When BaNiCo2F8 (space group P-1) is calculated with r2SCAN+U shifted to the HSE06 gap, the refractive index at 589 nm in a direction 50° from the b axis is 1.52, the principal refractive index at 589 nm (42° from a) is 1.54 and the refractive index at 32° from [001] at a wavelength of 589 nm is 1.56. When Ag1 B2 Hf1 O6 (space group C2/c, No. 15) is calculated with r2SCAN shifted to the HSE06 gap, the refractive index at 24° from [001] at a wavelength of 589 nm is 1.37, the index of refraction for b-polarized light (589 nm) is 2.35 and the principal refractive index at 589 nm (43° from a) is 2.67.